- SrCa2NSb [P4/mmm]: DFT (PBE) (remark: doubtful: the cell and its end members may not have kept one structure) energy of mixing from Ca3NSb and Sr3NSb in the Pm-3m structure 18.58 meV/atom